Computed values

When the reaction HfCp2Me2 → Hf(C5H5)2Me* + Me* (HfCp2Me2 = bis(cyclopentadienyl)dimethylhafnium) at a full inhibitor layer of aniline (bound by aniline → C6H6N* + ½ H2; 2.7 per nm²) on bare W(110) (1.48 nm² cell, gas at 10 Pa) is calculated with transition-state theory on r2SCAN+rVV10 (remark: not checked against measurements; from a constrained structure, not a true saddle; its electronic state is in doubt; with estimated vibrations), the log10 of the prefactor of the reaction from the adsorbed state in s⁻¹ at 250 °C is 10.0 and the log10 of the first-order rate constant for reaction of the adsorbed species, in s⁻¹, at 250 °C is -20.5.